DFT results

At the LDA level, CoNi2Li [P4/mmm] shows a net magnetic moment of 0.6 μB/atom.
At the mTASK level, AgMn2GaSe4 [I-42m] (in the AgZn2GaSe4 lattice) shows a net magnetic moment of 1.2 μB/atom.
According to PBEsol, Ce2Ir3PdSi4 [P-4m2] (under 7.5 GPa pressure) has a net magnetic moment of 0.0 μB/atom.
According to OFR2, TaOsAgO6 [P312] (-1% equibiaxial strain in (0001)) has a net magnetic moment of 0.2 μB/atom.
At the HISS level, Mn2CrGeS6 [R3] (uniaxial strain ∥ [0001]: +4.5%) shows a net magnetic moment of 1.1 μB/atom.
At the rMS-RPBEl level, Pd5Ni4 [Immm] (spins ferromagnetic) shows a net magnetic moment of 0.6 μB/atom.
At the HISS level, CoPt7 [Fm-3m] shows a net magnetic moment of 0.7 μB/atom.
According to SCAN+rVV10, GdSbO4 [P2/c] has a net magnetic moment of 1.2 μB/atom.